Relaxed structures from a DFT study of a C vacancy near the interface of nitrided SiO2 on the polar faces of 4H-SiC

They can include metastable forms and reference structures, such as a clean host or a free molecule. Learned potentials proposed many of the starting structures, and made any amorphous part.

A periodic cell (C82H3N13O62Si122, charge -2), relaxed in r2SCAN:
282
Lattice="11.0972 0 0 -0.4268 11.089 0 -0.4669 -0.38 26.8402" pbc="T T T"
C 7.996 0.708 0.542
C 2.036 2.067 0.713
C 3.296 7.296 0.698
C 0.216 7.956 0.693
C 10.138 2.946 0.797
C 6.349 6.522 0.759
N 5.018 1.385 0.919
C 1.226 5.066 0.86
N 8.388 8.792 0.885
N 5.419 9.572 0.863
N 2.462 10.257 0.938
N 10.555 10.977 0.895
N 7.108 3.615 0.969
N 4.206 4.292 0.968
N 9.263 5.831 1.003
Si 9.739 1.14 1.313
Si 5.039 7.86 1.288
Si 2.006 8.559 1.339
Si 10.057 9.296 1.307
Si 7.117 10.013 1.26
Si 1.589 0.331 1.367
Si 6.693 1.91 1.356
Si 3.771 2.595 1.365
Si 0.774 3.341 1.428
Si 8.788 4.143 1.439
Si 5.855 4.783 1.443
Si 2.956 5.521 1.43
Si 8.061 7.082 1.409
Si 4.152 10.765 1.366
Si -0.146 6.257 1.473
C 1.592 0.385 3.247
C 9.697 1.139 3.211
C 6.726 1.863 3.24
C 5.009 7.779 3.196
C 2.007 8.504 3.227
C 10.14 9.246 3.211
C 7.146 10.035 3.182
C 4.158 10.74 3.245
C 3.728 2.597 3.253
C 0.758 3.342 3.288
C 8.847 4.095 3.299
C 5.872 4.833 3.3
C 2.897 5.569 3.29
C -0.105 6.294 3.316
C 7.997 7.063 3.277
Si 6.294 0.146 3.883
Si 3.303 0.875 3.895
Si 0.314 1.612 3.889
Si 8.423 2.36 3.897
Si 5.442 3.095 3.905
Si 2.468 3.833 3.915
Si 10.563 4.57 3.932
Si 7.572 5.335 3.93
Si 4.599 6.068 3.91
Si 1.606 6.793 3.914
Si 9.707 7.545 3.916
Si 6.717 8.303 3.866
Si 3.726 9.012 3.869
Si 0.737 9.745 3.881
Si 8.854 10.493 3.857
C 6.299 0.143 5.774
C 3.308 0.877 5.779
C 0.315 1.616 5.77
C 8.432 2.359 5.782
C 5.45 3.097 5.784
C 2.464 3.835 5.786
C 10.568 4.58 5.804
C 7.577 5.331 5.802
C 4.599 6.067 5.786
C 1.607 6.796 5.793
C 9.71 7.544 5.794
C 6.719 8.288 5.763
C 3.732 9.008 5.764
C 0.746 9.742 5.769
C 8.858 10.484 5.757
Si 1.597 0.379 6.401
Si 9.709 1.116 6.405
Si 6.727 1.865 6.423
Si 3.744 2.603 6.415
Si 0.753 3.342 6.416
Si 8.853 4.093 6.419
Si 5.871 4.828 6.429
Si 2.893 5.563 6.414
Si -0.105 6.316 6.429
Si 8.002 7.057 6.431
Si 5.018 7.789 6.419
Si 2.029 8.519 6.428
Si 10.142 9.263 6.431
Si 7.15 10.002 6.418
Si 4.164 10.733 6.414
C 1.598 0.378 8.263
C 9.709 1.109 8.275
C 6.73 1.868 8.299
C 3.751 2.607 8.281
C 0.754 3.344 8.285
C 8.851 4.1 8.282
C 5.87 4.825 8.304
C 2.897 5.557 8.272
C -0.103 6.325 8.3
C 8.01 7.052 8.312
C 5.025 7.781 8.29
C 2.039 8.521 8.307
C 10.151 9.264 8.319
C 7.152 9.996 8.302
C 4.168 10.734 8.29
Si 8.004 0.631 8.946
Si 5.018 1.371 8.942
Si 2.052 2.085 8.896
Si 10.112 2.844 8.878
Si 7.154 3.597 8.947
Si 1.189 5.104 8.901
Si 3.322 7.272 8.94
Si 2.454 10.256 8.943
Si -0.094 -0.099 8.952
Si 4.165 4.331 8.953
Si 9.298 5.817 8.956
Si 6.299 6.551 8.954
Si 0.344 8.038 8.996
Si 8.442 8.777 8.964
Si 5.438 9.496 8.957
C 2.055 2.083 10.749
C 10.1 2.839 10.719
C -0.092 -0.088 10.849
C 8 0.63 10.833
C 5.014 1.375 10.815
C 7.164 3.598 10.832
C 4.17 4.326 10.848
C 1.189 5.115 10.751
C 6.311 6.543 10.831
C 3.332 7.237 10.792
C 5.423 9.48 10.843
C 2.447 10.282 10.804
C 9.312 5.817 10.851
C 0.366 8.045 10.923
C 8.452 8.784 10.851
Si 0.746 3.348 11.161
Si 1.605 0.405 11.524
Si 9.717 1.144 11.452
Si 6.708 1.87 11.452
Si 3.725 2.599 11.467
Si 8.889 4.075 11.456
Si 5.887 4.824 11.484
Si 2.871 5.543 11.499
Si -0.069 6.303 11.529
Si 8.012 7.052 11.463
Si 4.991 7.732 11.514
Si 2.159 8.543 11.519
Si 10.169 9.287 11.524
Si 7.123 9.99 11.472
Si 4.141 10.734 11.482
C 0.72 3.358 12.879
C 9.709 1.172 13.345
C 6.67 1.856 13.316
C 7.995 7.066 13.325
C 4.054 10.689 13.323
C 3.694 2.599 13.366
C 8.908 4.054 13.372
C 5.917 4.809 13.39
C 2.845 5.427 13.429
C 4.886 7.676 13.374
C 10.156 9.322 13.425
C 7.088 9.99 13.351
C 1.551 0.508 13.51
C -0.088 6.286 13.468
Si 3 8.791 13.719
Si 6.166 0.095 13.933
Si 0.336 1.877 13.9
Si 8.387 2.353 13.926
Si 2.223 3.715 13.879
Si -0.357 4.421 13.912
Si 7.657 5.333 13.926
Si 3.325 0.871 13.984
Si 5.419 3.112 13.977
Si 4.553 5.963 14.024
Si 9.697 7.595 13.981
Si 6.587 8.246 13.962
Si 8.8 10.537 13.957
Si 1.671 6.721 14.156
Si 0.816 9.812 14.155
C 0.736 3.322 15.197
H 6.639 8.238 15.446
O 3.359 8.871 15.403
O 3.605 0.978 15.628
O 8.36 2.182 15.571
O 7.91 5.433 15.555
O 8.535 10.73 15.595
N 6.265 0.387 15.689
O 4.567 5.676 15.685
N 9.496 7.743 15.704
N 5.365 3.09 15.751
N 0.69 9.421 15.932
N 1.601 6.682 15.963
Si 7.884 0.739 16.172
Si 5.028 1.448 16.275
H 0.726 3.292 16.286
Si 2.095 8.368 16.261
Si 8.95 6.295 16.444
Si 4.99 4.485 16.709
O 10.287 5.392 16.777
Si 10.452 8.73 16.757
Si 0.56 6.192 17.228
O 6.08 5.143 17.746
O 7.892 0.853 17.763
O 3.882 3.921 17.814
O 8.179 6.757 17.768
O -0.017 7.625 17.798
O 2.619 8.393 17.798
O 4.884 1.503 17.906
O 9.677 9.616 17.893
Si 6.832 6.333 18.525
Si 3.961 2.576 18.719
O 1.102 5.589 18.671
O 5.915 7.66 18.707
O 0.242 0.616 18.819
O 2.478 1.97 18.939
Si 9.963 10.447 19.23
Si 7.593 0.386 19.26
Si 2.453 8.829 19.316
O 6.011 10.331 19.337
O 2.038 10.395 19.353
Si 1.694 0.714 19.533
Si 5.502 8.831 19.741
O 8.977 -0.201 19.822
O 7.39 5.82 19.958
Si 0.645 6.38 20.032
O 3.916 8.786 20.008
O 7.356 1.736 20.125
O 1.423 7.826 20.094
O 4.568 2.789 20.207
O 10.101 6.238 20.157
O -0.422 9.797 20.583
Si 8.766 5.523 20.752
O 8.89 3.89 20.854
O 1.404 0.853 21.144
O 6.19 8.444 21.153
Si 7.874 2.709 21.319
O 1.153 5.662 21.409
Si 5.087 2.615 21.716
Si 0.189 10.679 21.818
O 6.505 3.389 21.886
O 5.412 1.078 22.154
O 8.548 6.106 22.24
O 7.591 10.405 22.167
O 8.601 1.834 22.484
Si 6.585 9.198 22.504
O 3.954 3.127 22.741
O 10.514 0.08 22.769
O 1.238 9.918 22.801
Si 8.952 0.334 22.988
Si 1.268 5.793 23.002
O 5.303 9.818 23.265
O 2.332 6.925 23.447
Si 5.27 0.248 23.535
Si 7.71 6.599 23.502
O 7.31 8.15 23.456
O 1.805 4.384 23.564
O 6.379 5.691 23.674
O -0.117 6.148 23.744
O 3.708 0.231 23.874
Si 3.164 3.668 24.03
Si 2.021 10.364 24.152
O 8.612 0.019 24.561
O 4.58 7.321 24.685
O 6.134 0.882 24.774
O 4.179 4.684 24.776
Si 5.279 5.861 24.833
O 8.616 6.536 24.822
Si 2.982 7.53 24.787
O 2.563 9.065 24.922
O 1.496 0.135 25.127
O 2.642 2.533 25.059
Si 10.11 6.06 25.105
O -0.054 2.166 25.206
O 8.271 2.373 25.345
Si 7.598 0.872 25.511
O 9.977 4.473 25.456
Si 1.421 1.656 25.684
Si 9.734 2.916 25.823
O 2.526 6.712 26.12
O -0.295 7.156 26.12
O 6.118 5.866 26.205
H 0.802 4.694 26.61

A periodic cell (C82H3N13O62Si122, charge -2), relaxed in r2SCAN:
282
Lattice="11.0972 0 0 -0.4268 11.089 0 -0.4669 -0.38 26.8402" pbc="T T T"
C 7.988 0.699 0.547
C 2.027 2.06 0.718
C 3.287 7.29 0.709
C 0.208 7.948 0.7
C 10.129 2.94 0.804
C 6.339 6.515 0.768
N 5.006 1.376 0.929
C 1.214 5.059 0.871
N 8.377 8.784 0.896
N 5.407 9.563 0.876
N 2.45 10.248 0.948
N 10.545 10.969 0.904
N 7.096 3.607 0.977
N 4.194 4.284 0.978
N 9.251 5.824 1.013
Si 9.73 1.133 1.323
Si 5.028 7.852 1.303
Si 10.047 9.287 1.317
Si 7.106 10.004 1.273
Si 1.578 0.323 1.376
Si 6.682 1.901 1.364
Si 3.759 2.588 1.377
Si 0.763 3.333 1.439
Si 8.777 4.136 1.449
Si 2.944 5.514 1.442
Si 8.05 7.075 1.422
Si 1.995 8.55 1.353
Si 4.14 10.756 1.379
Si 5.842 4.775 1.452
Si -0.158 6.25 1.484
C 9.685 1.13 3.221
C 6.713 1.853 3.248
C 4.994 7.771 3.21
C 1.993 8.496 3.242
C 10.129 9.237 3.222
C 7.132 10.026 3.195
C 1.579 0.376 3.258
C 3.713 2.589 3.265
C 0.746 3.333 3.3
C 8.834 4.086 3.308
C 5.857 4.826 3.31
C 2.883 5.563 3.303
C -0.117 6.287 3.328
C 7.982 7.055 3.289
C 4.144 10.73 3.259
Si 6.278 0.137 3.896
Si 3.288 0.866 3.91
Si 0.302 1.603 3.903
Si 8.41 2.35 3.905
Si 5.428 3.086 3.913
Si 2.455 3.827 3.93
Si 10.55 4.562 3.944
Si 7.558 5.326 3.939
Si 4.584 6.06 3.925
Si 1.593 6.786 3.933
Si 9.694 7.537 3.929
Si 6.701 8.294 3.881
Si 3.711 9.003 3.888
Si 0.724 9.736 3.899
Si 8.841 10.483 3.869
C 6.279 0.133 5.787
C 3.292 0.869 5.793
C 0.303 1.604 5.785
C 8.417 2.347 5.789
C 5.434 3.088 5.792
C 2.45 3.832 5.802
C 10.553 4.572 5.815
C 7.56 5.32 5.809
C 4.582 6.059 5.801
C 1.591 6.79 5.813
C 9.694 7.535 5.806
C 6.696 8.277 5.779
C 3.712 8.999 5.785
C 0.731 9.732 5.788
C 8.843 10.473 5.769
Si 1.584 0.366 6.425
Si 9.694 1.105 6.414
Si 6.711 1.855 6.43
Si 3.728 2.596 6.427
Si 0.739 3.333 6.428
Si 8.838 4.082 6.425
Si 5.853 4.818 6.436
Si 2.877 5.561 6.442
Si -0.12 6.309 6.449
Si 7.983 7.046 6.437
Si 4.993 7.779 6.444
Si 10.128 9.25 6.45
Si 7.131 9.993 6.425
Si 4.142 10.724 6.436
Si 2.011 8.51 6.465
C 1.587 0.36 8.29
C 9.693 1.099 8.282
C 6.712 1.858 8.306
C 3.734 2.598 8.291
C 0.738 3.335 8.295
C 8.833 4.087 8.286
C 5.85 4.813 8.31
C 2.879 5.56 8.305
C -0.121 6.319 8.319
C 7.987 7.039 8.313
C 4.992 7.77 8.321
C 2.016 8.51 8.348
C 10.135 9.249 8.339
C 7.131 9.989 8.305
C 4.141 10.722 8.316
Si 7.989 0.622 8.949
Si 5 1.362 8.949
Si 2.035 2.075 8.906
Si 10.098 2.834 8.884
Si 7.135 3.588 8.947
Si 1.17 5.095 8.919
Si -0.11 -0.11 8.964
Si 4.143 4.323 8.964
Si 9.278 5.806 8.955
Si 6.276 6.54 8.954
Si 3.283 7.276 9.029
Si 8.417 8.766 8.959
Si 5.419 9.488 8.964
Si 2.431 10.228 9.013
Si 0.333 8.028 9.054
C 10.086 2.831 10.725
C 7.987 0.624 10.838
C 5.005 1.372 10.825
C 2.037 2.08 10.755
C 7.146 3.589 10.832
C 1.168 5.105 10.768
C 9.282 5.796 10.842
C 6.293 6.525 10.828
C 8.406 8.771 10.835
C 5.407 9.474 10.849
C -0.111 -0.1 10.857
C 4.152 4.309 10.858
C 3.286 7.247 10.893
C 2.426 10.265 10.881
C 0.32 8.029 10.975
Si 0.733 3.34 11.173
Si 6.7 1.867 11.45
Si 7.993 7.036 11.443
Si 1.597 0.396 11.525
Si 9.709 1.136 11.454
Si 3.705 2.588 11.47
Si 8.869 4.063 11.45
Si 5.865 4.81 11.479
Si 2.858 5.544 11.505
Si -0.107 6.287 11.525
Si 4.979 7.717 11.484
Si 10.118 9.267 11.502
Si 7.107 9.986 11.466
Si 4.129 10.735 11.462
Si 2.05 8.616 11.964
C 0.715 3.334 12.894
C 9.708 1.167 13.349
C 6.682 1.875 13.318
C 7.997 7.038 13.304
C 4.149 10.739 13.336
C 3.685 2.576 13.376
C 8.888 4.037 13.364
C 5.899 4.807 13.39
C 2.842 5.418 13.437
C 5.019 7.671 13.387
C 10.029 9.311 13.384
C 7.083 10.002 13.351
C 1.554 0.475 13.509
C -0.163 6.211 13.457
Si 3.646 8.929 13.614
Si 6.231 0.15 13.946
Si 0.341 1.851 13.92
Si 8.393 2.355 13.924
Si 2.211 3.707 13.898
Si -0.388 4.384 13.915
Si 7.646 5.316 13.92
Si 9.673 7.565 13.946
Si 0.699 9.735 13.881
Si 3.316 0.857 14.003
Si 5.408 3.109 13.979
Si 4.547 5.95 14.038
Si 1.578 6.697 14.025
Si 6.691 8.242 13.97
Si 8.774 10.545 13.951
C 0.716 3.303 15.212
O 3.286 8.874 15.22
O 7.899 5.433 15.549
H 6.707 8.245 15.454
O 3.618 0.95 15.642
O 8.371 2.2 15.572
O 8.531 10.737 15.595
N 6.286 0.405 15.705
O 4.577 5.692 15.7
N 9.47 7.743 15.665
N 0.692 9.36 15.694
N 5.355 3.095 15.754
N 1.609 6.672 15.861
Si 2.059 8.349 16.114
Si 7.907 0.761 16.183
Si 5.034 1.453 16.284
H 0.701 3.274 16.302
Si 8.951 6.299 16.422
Si -0.616 8.742 16.638
Si 5 4.492 16.717
O 10.295 5.404 16.735
Si 0.58 6.2 17.152
O 2.62 8.474 17.638
O 6.101 5.144 17.744
O 0.03 7.655 17.69
O 7.926 0.886 17.771
O 3.898 3.937 17.831
O 8.203 6.758 17.76
O 9.809 9.679 17.797
O 4.885 1.512 17.913
Si 6.856 6.337 18.517
O 1.11 5.607 18.608
Si 3.972 2.589 18.732
O 5.942 7.669 18.681
O 0.212 0.686 18.862
O 2.483 2.002 18.955
Si 7.618 0.365 19.249
Si 2.443 8.859 19.177
O 2.006 10.418 19.241
Si 9.997 10.445 19.191
O 6 10.348 19.291
Si 1.692 0.737 19.524
Si 5.493 8.848 19.691
O 8.543 10.762 19.763
O 3.9 8.805 19.88
O 7.409 5.827 19.951
Si 0.661 6.398 19.976
O 1.435 7.846 19.97
O 7.422 1.701 20.141
O 10.117 6.241 20.117
O 4.595 2.789 20.213
O -0.387 9.791 20.545
Si 8.79 5.521 20.734
O 8.916 3.888 20.834
O 1.452 0.821 21.147
O 6.139 8.479 21.127
Si 7.915 2.702 21.32
O 1.174 5.728 21.378
Si 5.118 2.606 21.722
Si 0.207 10.656 21.802
O 6.539 3.376 21.877
O 5.435 1.067 22.153
O 8.57 6.094 22.225
O 7.575 10.426 22.151
O 8.645 1.841 22.492
Si 6.575 9.209 22.479
O 10.515 0.046 22.738
O 3.993 3.115 22.754
O 1.241 9.896 22.804
Si 8.96 0.327 22.984
Si 1.284 5.808 22.978
O 5.305 9.812 23.274
O 7.322 8.147 23.397
Si 5.273 0.243 23.537
O 1.835 4.387 23.496
Si 7.723 6.599 23.48
O 2.338 6.937 23.453
O 6.391 5.696 23.675
O -0.1 6.128 23.741
O 3.708 0.233 23.86
Si 3.174 3.672 24.019
Si 2.025 10.364 24.15
O 8.616 0.013 24.555
O 4.586 7.324 24.688
O 6.135 0.874 24.778
O 4.181 4.692 24.771
Si 5.288 5.866 24.835
O 8.632 6.555 24.799
Si 2.989 7.535 24.797
O 2.575 9.072 24.929
O 1.498 0.143 25.117
O 2.626 2.553 25.052
Si 10.117 6.057 25.1
O -0.06 2.168 25.211
O 8.268 2.363 25.349
Si 7.6 0.861 25.514
O 9.962 4.473 25.459
Si 1.417 1.661 25.685
Si 9.727 2.914 25.831
O 2.529 6.715 26.126
O -0.295 7.148 26.125
O 6.117 5.866 26.212
H 0.79 4.687 26.621

A periodic cell (C82H3N13O62Si122), relaxed in r2SCAN:
282
Lattice="11.0972 0 0 -0.4268 11.089 0 -0.4669 -0.38 26.8402" pbc="T T T"
C 7.984 0.717 0.544
C 2.024 2.078 0.72
C 3.282 7.3 0.703
C 0.203 7.969 0.689
C 10.127 2.956 0.797
C 6.339 6.532 0.76
N 5.001 1.398 0.923
C 1.212 5.079 0.866
N 8.37 8.805 0.886
N 5.4 9.585 0.866
N 2.445 10.27 0.945
N 10.539 10.991 0.897
N 7.09 3.629 0.968
N 4.188 4.305 0.977
N 9.247 5.846 1.006
Si 9.724 1.154 1.307
Si 6.677 1.923 1.345
Si 5.024 7.87 1.279
Si 1.99 8.57 1.329
Si 10.041 9.309 1.293
Si 7.098 10.026 1.252
Si 1.573 0.344 1.361
Si 3.754 2.609 1.363
Si 0.761 3.352 1.423
Si 8.772 4.156 1.425
Si 5.837 4.797 1.438
Si 2.94 5.533 1.434
Si 8.045 7.097 1.405
Si 4.134 10.778 1.359
Si -0.162 6.271 1.466
C 1.572 0.401 3.248
C 9.676 1.157 3.209
C 6.704 1.881 3.237
C 4.989 7.794 3.198
C 1.987 8.518 3.226
C 10.118 9.261 3.207
C 7.122 10.049 3.181
C 4.137 10.756 3.246
C 3.708 2.615 3.26
C 0.741 3.358 3.29
C 8.824 4.111 3.293
C 5.85 4.851 3.305
C 2.877 5.585 3.3
C -0.126 6.31 3.316
C 7.973 7.079 3.28
Si 8.829 10.511 3.838
Si 6.273 0.165 3.869
Si 3.283 0.894 3.885
Si 0.292 1.63 3.877
Si 8.4 2.377 3.884
Si 5.422 3.113 3.898
Si 2.448 3.852 3.915
Si 10.539 4.582 3.915
Si 7.55 5.351 3.921
Si 4.578 6.086 3.908
Si 1.585 6.808 3.904
Si 9.682 7.561 3.901
Si 6.691 8.32 3.86
Si 3.706 9.028 3.858
Si 0.715 9.761 3.865
C 8.825 10.508 5.744
C 6.275 0.168 5.767
C 3.286 0.902 5.778
C 0.289 1.637 5.765
C 8.403 2.378 5.779
C 5.427 3.122 5.789
C 2.441 3.863 5.801
C 10.537 4.591 5.791
C 7.548 5.349 5.803
C 4.572 6.09 5.8
C 1.579 6.815 5.793
C 9.677 7.561 5.787
C 6.684 8.307 5.773
C 3.706 9.03 5.766
C 0.718 9.762 5.761
Si 1.571 0.402 6.373
Si 9.68 1.138 6.383
Si 6.701 1.887 6.412
Si 3.724 2.629 6.408
Si 0.725 3.364 6.399
Si 8.824 4.109 6.404
Si 5.844 4.852 6.427
Si 2.868 5.595 6.421
Si -0.139 6.323 6.394
Si 7.967 7.073 6.417
Si 4.982 7.811 6.424
Si 2.001 8.539 6.404
Si 10.105 9.286 6.39
Si 7.119 10.026 6.398
Si 4.145 10.759 6.39
C 1.571 0.409 8.245
C 9.68 1.134 8.264
C 6.7 1.892 8.307
C 3.731 2.64 8.289
C 0.724 3.372 8.279
C 8.817 4.116 8.28
C 5.838 4.855 8.323
C 2.868 5.605 8.311
C -0.147 6.325 8.265
C 7.964 7.069 8.315
C 4.973 7.809 8.328
C 1.991 8.55 8.299
C 10.099 9.291 8.278
C 7.114 10.024 8.295
C 4.15 10.763 8.276
Si -0.124 -0.078 8.906
Si 7.98 0.656 8.929
Si 4.992 1.395 8.936
Si 2.027 2.121 8.862
Si 10.085 2.865 8.863
Si 7.122 3.622 8.941
Si 1.153 5.127 8.889
Si 9.257 5.832 8.933
Si 0.265 8.042 8.895
Si 8.394 8.798 8.924
Si 5.41 9.527 8.948
Si 2.437 10.293 8.88
Si 4.134 4.367 8.961
Si 6.255 6.581 8.967
Si 3.26 7.331 8.98
C 2.042 2.129 10.717
C 10.083 2.858 10.716
C 2.444 10.337 10.74
C -0.108 -0.08 10.814
C 7.986 0.655 10.829
C 4.988 1.391 10.844
C 7.129 3.625 10.84
C 1.156 5.139 10.755
C 9.262 5.825 10.844
C 0.217 8.029 10.768
C 8.382 8.8 10.816
C 4.131 4.382 10.878
C 6.245 6.586 10.878
C 3.212 7.365 10.941
C 5.402 9.515 10.86
Si 0.727 3.368 11.148
Si 1.608 0.455 11.424
Si 9.712 1.157 11.428
Si 6.698 1.894 11.444
Si 8.861 4.084 11.444
Si 1.854 8.691 11.376
Si 10.082 9.282 11.422
Si 3.701 2.637 11.461
Si 5.858 4.852 11.502
Si 2.816 5.598 11.529
Si -0.118 6.307 11.48
Si 7.981 7.074 11.458
Si 7.113 10.021 11.46
Si 4.126 10.74 11.466
Si 4.947 7.804 11.552
C 0.753 3.316 12.873
C 9.747 1.159 13.329
C 6.689 1.877 13.313
C 8.025 7.072 13.331
C 10.168 9.272 13.347
C 7.143 10.007 13.349
C 1.645 0.386 13.416
C 3.703 2.615 13.372
C 8.913 4.049 13.366
C 5.92 4.839 13.42
C -0.083 6.263 13.447
Si 0.932 9.576 13.406
C 4.111 10.658 13.392
C 2.829 5.522 13.476
C 4.952 7.736 13.503
Si 0.382 1.801 13.876
Si 8.422 2.347 13.93
Si 2.225 3.722 13.902
Si -0.359 4.36 13.905
Si 6.27 0.145 13.953
Si 3.347 0.884 14
Si 5.437 3.127 14.005
Si 7.686 5.342 13.955
Si 9.731 7.574 13.994
Si 6.729 8.273 14.01
Si 8.865 10.538 13.96
Si 4.568 5.954 14.103
Si 3.746 8.977 14.226
Si 1.555 6.63 14.285
N 1.979 8.416 14.287
C 0.757 3.256 15.193
H 6.775 8.288 15.49
O 3.636 0.968 15.629
O 8.401 2.18 15.566
O 7.998 5.488 15.556
O 8.579 10.73 15.585
N 6.314 0.396 15.69
O 4.561 5.662 15.736
N 9.703 7.737 15.713
N 5.385 3.087 15.763
O 3.657 8.972 15.862
N 1.609 6.59 16.022
Si 7.942 0.739 16.195
Si 5.065 1.445 16.298
H 0.741 3.218 16.282
Si 2.124 8.324 16.295
Si 9.056 6.317 16.481
Si 5.025 4.47 16.764
O 10.328 5.304 16.784
Si -0.295 8.625 16.813
Si 0.597 6.061 17.33
O 6.15 5.135 17.731
O 8.209 6.808 17.742
O 7.927 0.859 17.772
O 3.923 3.894 17.849
O 10.079 9.687 17.81
O 4.921 1.488 17.912
O -0.069 7.432 17.921
O 2.563 8.169 17.872
Si 6.883 6.339 18.529
O 1.171 5.466 18.742
O 5.918 7.631 18.705
Si 3.998 2.544 18.759
O 0.216 0.707 18.994
O 2.529 1.908 18.956
Si 7.631 0.291 19.249
O 1.966 10.316 19.237
Si 10.057 10.413 19.244
Si 2.436 8.757 19.345
O 5.977 10.316 19.273
Si 1.731 0.673 19.585
Si 5.497 8.819 19.726
O 8.534 10.594 19.668
O 7.455 5.801 19.937
O 3.911 8.79 20.006
Si 0.686 6.3 20.093
O 7.481 1.61 20.167
O 4.616 2.761 20.226
O 10.148 6.158 20.186
O 1.433 7.762 20.164
O -0.376 9.774 20.619
O 8.92 3.828 20.826
Si 8.803 5.458 20.765
O 6.217 8.467 21.124
O 1.567 0.744 21.21
Si 7.93 2.647 21.335
O 1.2 5.579 21.455
Si 5.121 2.588 21.747
O 6.554 3.335 21.873
Si 0.248 10.627 21.87
O 5.42 1.046 22.165
O 7.658 10.402 22.151
O 8.567 6.019 22.253
O 8.657 1.823 22.53
Si 6.64 9.197 22.482
O 10.569 0.083 22.783
O 3.992 3.125 22.761
O 1.244 9.831 22.872
Si 9.003 0.316 23.014
Si 1.298 5.76 23.045
O 5.366 9.799 23.269
O 7.368 8.125 23.399
Si 5.288 0.211 23.545
Si 7.73 6.569 23.492
O 2.356 6.909 23.464
O 1.834 4.364 23.632
O 6.387 5.683 23.675
O -0.097 6.134 23.758
O 3.729 0.171 23.887
Si 3.202 3.646 24.063
Si 2.038 10.323 24.202
O 8.632 -0.005 24.578
O 4.594 7.306 24.716
O 6.143 0.866 24.78
O 4.216 4.658 24.812
Si 5.301 5.85 24.845
O 8.623 6.529 24.822
Si 2.996 7.505 24.811
O 2.577 9.035 24.994
O 2.681 2.496 25.077
Si 10.116 6.056 25.107
O 1.511 0.12 25.153
O -0.042 2.164 25.21
O 8.279 2.361 25.343
Si 7.607 0.862 25.507
O 9.98 4.472 25.468
Si 1.432 1.649 25.686
Si 9.74 2.913 25.817
O 2.529 6.672 26.132
O -0.297 7.16 26.123
O 6.144 5.867 26.217
H 0.796 4.708 26.617
